Compound, Space group, Theory, Result
RbCl2, No. 12, BEEF-vdW, enthalpy of formation -1.48 eV atom⁻¹
CaHg2Zn2Se5, No. 119, GW (G0W0 from r2SCAN), calculated electronic band gap 1.33 eV
MoSi2-type OsAl2, -, hybrid DFT (HSE06), calculated smallest direct gap 2.082 eV
Pt2Br5ClI2, Cm, HISS+SOC, calculated electronic band gap 1.10 eV